DFT results

| Compound | Symmetry | System | Functional | Remark | Spin density integrated over the atom's Voronoi cell [electrons] |
|---|---|---|---|---|---|
| 4H-SiC | P63mc | Al on Si's site next to interstitial H, 4H polytype, charge -1, spin 1/2, on the quasi-cubic site of Si, about Cs symmetry, nucleus: C with 3 Si at 1.85 to 1.87 Å, 1 Al at 1.99 Å and 1 H at 2.06 Å, 2.06 Å from the atom with the most spin, mean of 2 alike | r2SCAN on HSE06 geometries | this charge is never the stable one | 0.054 |
| diamond cubic Si | Fd-3m | interstitial Y, charge 0, spin 3/2, about Td symmetry, nucleus: Si with 4 Si at 2.30 to 2.50 Å and 1 Y at 2.57 Å, 2.57 Å from the atom with the most spin, mean of 4 alike | PBEsol on HSE06 geometries | the ground state is unsure; probably depends on the cell's size | 0.060 |